Calculated properties

According to LDA, a two-layer WSSe stack with atomic planes Se, W, S, S, W, Se from bottom to top, in AbA AbA stacking (under a vertical pressure of 1 GPa, sites lettered from the bottom, anions in capitals) (remark: not checked against measurements) has a ΔE (ΔH under pressure) vs. AbA BcB stacking of 110.12 meV per unit cell and an interlayer distance between facing atomic planes of 3.478 Å.
According to rev-vdW-DF2, a bilayer of MoSSe (Se-Mo-S from the bottom) on MoSSe (S-Mo-Se from the bottom) in AbA AbA stacking (under a vertical pressure of 2 GPa, sites lettered from the bottom, anions in capitals) (remark: not checked against measurements; sensitive to the choice of valence shells) has a ΔE (ΔH under pressure) vs. AbA BcB stacking of 132.11 meV per unit cell and an interlayer distance between facing atomic planes of 3.564 Å.